Simulation summary

Formula  Space group  System  Method  Remark  Result  observed
ZnTe  No. 216  under biaxial strain of +1% in the (111) plane  PBE  doubtful  total (electronic + ionic) dielectric constant 12.4  unstrained ZnTe (F-43m): static permittivity 9.7
Pb₃SnTi₂O₉  No. 164  -  SevenNet-l3i5 (machine-learned potential)  -  E_form -1.98 eV atom⁻¹  -
SnGeSi  No. 44  -  GFN1-xTB (tight binding)  -  V/N 25.7 Å³/atom  -
MgZnGeO₄  No. 74  [100] axis strained uniaxially by -1%  PBEsol  -  energy difference ΔE with respect to the unstrained lattice 0.839 meV atom⁻¹; uniaxial stress (+ tensile, − compressive) -2.386 GPa  -